Simulation summary

## Ti4CN3 (space group P2/m)
MACE-MPA-0 (machine-learned potential) results
lowest Γ-point phonon frequency excluding acoustic modes (imaginary reported as negative): 214.4 1/cm

## Fr<sub>2</sub>CuBr<sub>5</sub> (space group #123)
r2SCAN results
lowest Γ-point phonon frequency excluding acoustic modes (imaginary reported as negative): 34.83 1/cm